DFT results

[r²SCAN+D3(BJ)-ATM] HgZn3OTe3 [R3m]: E_f = -0.41 eV/atom